Simulation summary

According to DFT-r2SCAN, Ni-site Ru at the Σ11 symmetric tilt grain boundary with (113) boundary plane and [1-10] tilt axis in fluorite NiSi2 (most stable site, one solute atom per 0.72 nm²) has a distance from the Ru solute to the nearest Si atom of 2.42 Å, a net atomic charge of the Ru solute (Bader) of -1.17 e and a Voronoi polyhedral volume of the Ru solute atom of 13.2 Å^3.

At the DFT-r2SCAN level, Ru_W at the (211) twin boundary in C11b WSi2 (most stable site, one solute atom per 0.85 nm²) shows a distance from the Ru solute to the nearest Si atom of 2.48 Å, a distance from the Ru solute to the nearest W atom of 3.07 Å, a net atomic charge of the Ru solute (Bader) of -0.75 e and a Voronoi polyhedral volume of the Ru solute atom of 13.7 Å^3.

According to DFT-r2SCAN, Ru replacing Ti at the Si-terminated 3C-SiC(111)/C54 TiSi2(001) coincidence interface (most stable site, one solute atom per 0.59 nm², matched at 3:7 surface cells, rotated by 10.7°, SiC strained by 1.6% and 1%, with a the shortest axis and c the longest) (remark: an idealized interface, with no sites tried inside the SiC) has a distance from the Ru solute to the nearest Si atom of 2.36 Å, a distance from the Ru solute to the nearest Ti atom of 3.01 Å, a net atomic charge of the Ru solute (Bader) of -1.00 e, a magnetic moment of the Ru solute (Hirshfeld) of 0.00 Bohr magnetons and a Voronoi polyhedral volume of the Ru solute atom of 13.7 Å^3.